Calculated properties

Crystal, Functional, Remark, Thermodynamic threshold energy at 0 K [eV]
B(CF3)Cl + Cl⁻ channel of DEA to gaseous B(CF3)Cl2, r²SCAN-D4//ωB97X-D3(BJ), not checked against measurements, 1.55